Computed values

Crystal & Method & Remark & Result \\
\hline
orthorhombic CsPbBr$_{3}$(010) with a SiSe$_{2}$(110) overlayer & r2SCAN+rVV10 & - & work of separation 0.232 J/m²; shortest distance across 3.45 Å; interface dipole -0.395 eV \\
Cr(110)/La$_{2}$SiO$_{5}$(100) (X1 oxyorthosilicate structure) & r2SCAN+rVV10 & this method failed a lab check: a work of adhesion's change between two substrates & work of separation 1.32 J/m²; work of adhesion (at most twice the metal's surface energy) 1.32 J/m²; contact angle 125 degrees \\
Cs(110) with an In(101) overlayer, coincidence cell 2 & r2SCAN+rVV10 & - & work of separation 0.669 J/m²; shortest distance across 3.53 Å; contact potential 1.83 eV \\
Sr$_{3}$SiO(010) with a BeS(100) overlayer, coincidence cell 4 & r2SCAN+rVV10 & - & work of separation 1.52 J/m²; shortest distance across 1.47 Å; interface dipole 0.326 eV \\